When aqueous [Bi(NO3)2(H2O)4]⁺ (dodecahedral, singlet, ligand bound by 4 O; ligand, in any protonation state: nitrate) is calculated with B3LYP-D4/C-PCM with 12 explicit outer waters (remark: a structure keeps a stray imaginary mode), the ⟨r(Bi–O_lig)⟩ is 2.635 Å, the average Bi–O distance to the coordinated water molecules is 2.434 Å, the number of H-bonds donated to outer-shell waters is 8 and the number of HOH···solute hydrogen bonds from the outer waters is 5.